Formula	Symmetry	System	Functional	Remark	Result
cubic cobalt monosilicide (CoSi)	P213, No. 198	free-standing (100) slab, 1.1 nm thick,, thickness 20 atomic layers, each face terminated by Co and Si and cut 0.87 Å above the subsurface Co/Si layer, ordered Cl adatoms on the top face only, areal density 5.2 nm⁻²	DFT-r2SCAN	magnetic here, unlike the bulk, perhaps spuriously	vertical distance of chlorine above the slab's uppermost atom 1.90 Å; shortest Cl–Si adsorbate–substrate distance 2.20 Å; shortest Cl–Co adsorbate–substrate distance 2.40 Å
reaction Pt(CH3)2(cod)(g) + 2 HCHO(g) → Pt(s) + 5 C2H2(g) + 2 CO(g) + 6 H2(g)	-	cod: 1,5-cyclooctadiene	ωB97M-V with measured sublimation enthalpies	this method missed its lab check	ΔHr at 298 K 10.73 eV
amorphous multicomponent oxide with In, Ga and Zn cations in a mole ratio of 2:3:1	-	H atom (neighbours Zn at 1.72 Å (which has 4 O), In at 1.93 Å (3 O); nearest O at 2.43 and 2.47 Å) at an O vacancy holding one H (charge 0; as H on metal; the missing O was bonded to 2 In, 1 Ga and 1 Zn; nearest metals In at 2.0 Å, Zn at 2.2 Å, Ga at 2.4 Å, In at 2.9 Å and Ga at 3.5 Å)	LAK on r²SCAN geometries	not checked against measurements; a learned potential made the glass; it may ionize in a larger cell; this form is never the stable one in HSE06	isotropic hyperfine constant A_iso of ¹H 105 MHz; A_min(¹H) (hyperfine principal value of smallest magnitude) 103 MHz; principal value of A(¹H) with the second-largest magnitude 104 MHz; largest-magnitude principal value of the ¹H hyperfine tensor 109 MHz
amorphous multicomponent oxide with In, Ga and Zn cations in a mole ratio of 3:1:1	-	In atom (bonded to 6 O at 2.16 to 2.26 Å), non-defective cell, melt-quench realization 6	r²SCAN with semicore states	such values missed their lab check, which had only other elements; a learned potential made the glass; the sign means little, as η is near 1	quadrupole coupling constant C_Q of ¹¹⁵In 109 MHz
the second intermediate in the aqueous cleavage of the Si-O bond of Si(NH2)3-OSiH3 (a cluster model of silicon oxynitride) by two HF	-	3 further explicit waters, etchant at 1 mol/L, its parts already together, associative path; at this point: adduct	B3LYP-D4/C-PCM	-	length of the Si–O bond to the leaving group 1.642 Å; Si–F distance to the incoming group 1.651 Å; angle between the newly bound group and the leaving group at the reaction center 115 degrees
gaseous La(OAc)3	-	name: tris(acetato)lanthanum	binary-encounter-Bethe (BEB) theory on Hartree-Fock orbitals with an ωB97M-V threshold	not checked against measurements	electron-impact ionisation rate coefficient for Maxwellian electrons at kT = 2 eV 3.6e-16 m³/s; electron-impact ionisation rate coefficient for Maxwellian electrons at kT = 3 eV 3.3e-15 m³/s; electron-impact ionisation rate coefficient for Maxwellian electrons at kT = 5 eV 2.4e-14 m³/s; electron-impact ionisation rate coefficient for Maxwellian electrons at kT = 10 eV 1.4e-13 m³/s
reactant complex (RC) for the ligand-exchange reaction MoH(O)2Cl + BH3 → MoH2(O)2 + BH2Cl in the gas phase	-	S = 0	PBE0-D3(BJ)//ωB97X-D3(BJ)	not checked against measurements	enthalpy at 298 K with respect to the infinitely separated reactants -156.2 kJ mol⁻¹
Nb2O5 (amorphous)	-	reaction Nb-O + CH3OH → Nb-OCH3 + H-O of one molecule with one Nb-O bond, post-reaction structure for one scissile bond (2.05 Å, chosen for a low TS), attacked Nb center bound to 6 O, leaving-group O to 2 Nb at 135° to the scissile bond	r²SCAN+rVV10	a learned potential made the glass; the attacked bond doesn't fully break	net charge on the attacked Nb by Bader partitioning 2.89 e; atoms-in-molecules (AIM) net charge of the leaving oxygen -1.23 e; q_Bader(O of the molecule) -1.12 e; AIM charge on the hydrogen atom being transferred 0.64 e
gas-phase dissociative ionization e⁻ + CuCl(NMe3) → Cu(NMe3) + Cl⁺ + 2 e⁻	-	-	CCSD(T)//ωB97X-D3(BJ)	not checked against measurements	reaction threshold energy from thermochemistry at 0 K 18.00 eV
hydroxylated monoclinic HfO2(001) surface (7.6 bridging OH/nm²)	-	F atom (bonded to 2 Hf of the surface) of reacted NF3 (split into NO (with O from the slab, on O) and 3 × F (on Hf)), surface coverage 0.95 nm⁻²	r²SCAN ΔSCF on r²SCAN+rVV10 geometries	not checked against measurements; other products may be lower	ΔBE(F 1s) vs. F bonded to N in NF3(g) -4.88 eV; F 1s binding-energy shift excluding final-state relaxation, relative to F bound to N in gaseous NF3 -3.07 eV; final-state component ΔE_final of the F 1s shift from F bonded to N in NF3 gas -1.81 eV
Y2O3(111) (bixbyite, Ia-3, fluorinated surface, 3.1 F/nm²)	-	reaction Y* + 3 F* + 2 HI(g) → Y vacancy + YFI2(g) + 2 HF(g) at a top Y atom (originally bonded to 3 O and 3 F), 1.94 nm² surface cell	rev-vdW-DF2//r²SCAN+rVV10	r2SCAN+rVV10 missed its lab check on which materials etch	overall ΔE per removed atom 8.18 eV
zinc blende ZnSe	-	substitutional In impurity at the Zn site (InZn), defect charge +1, concentration 1e20 cm⁻³, carrier-phonon scattering not included	r²SCAN + T-matrix and Boltzmann transport	this method missed its lab check on dopants that give free carriers; the defect's scattering is probably a little low	lattice thermal conductivity at room temperature with defect scattering from force-constant changes only 17.2 W/(m K)
reaction Ru(Me-amd)2(CO)2* + O* → Ru(CH3NC(CH3)NCH2)(Me-amd)(CO)2* + OH* on Ru(0001) precovered with 7.5 O per nm²	-	1.59 nm² cell, Me-amd: N,N'-dimethylacetamidinate	rev-vdW-DF2	this method missed its lab check on clean surfaces' barriers	Ea relative to separately adsorbed reactants 1.64 eV
amorphous oxide of Ga and Zn in the atomic ratio 2:1	-	O atom (bonded to 2 Ga and 1 Zn; 3.14 Å from the defect) at interstitial H (charge -1; as H on metal; nearest metals Ga at 1.6 Å, Zn at 2.1 Å, Zn at 2.8 Å, Ga at 2.9 Å and Zn at 3.5 Å)	LAK on r²SCAN geometries	such values missed their lab check; a learned potential made the glass; usually not the lowest form at this charge; includes a lasting rearrangement of the glass	¹⁷O quadrupole coupling C_Q (eQV_zz/h) 4.93 MHz
antipolar orthorhombic (Pbca) Hf0.5Zr0.5O2 with uncompensated vacancies on 1.56% of the O sites	-	clamped to the polar phase's (001) plane at +2% biaxial strain, in its own lowest orientation, one quasi-random Hf16Zr16O63 cell	r²SCAN+rVV10	-	ECN of Hf 6.8; average first-shell bond length of Hf 2.149 Å; ECN of Zr 6.6; average first-shell bond length of Zr 2.159 Å; ECN of O 3.4; average first-shell bond length of O 2.152 Å
amorphous multicomponent oxide with In, Ga and Zn cations in a mole ratio of 3:2:1	-	H atom (neighbours Ga at 1.57 Å (which has 4 O), In at 2.27 Å (4 O); nearest O at 2.40 and 2.51 Å) at an O vacancy holding one H (charge -1; as H on metal; the missing O was bonded to 1 In, 2 Ga and 1 Zn; nearest metals Ga at 1.8 Å, Ga at 2.2 Å, In at 2.5 Å, Ga at 3.0 Å and Zn at 3.2 Å)	HSE06 on r²SCAN geometries	such values missed their lab check, which had only other elements; a learned potential made the glass; it may ionize in a larger cell; metals trap two of the electrons, and in HSE06 such forms are almost never as stable as charge +1; includes a lasting rearrangement of the glass	C_Q(²H) 0.069 MHz; quadrupolar asymmetry parameter ηQ 0.05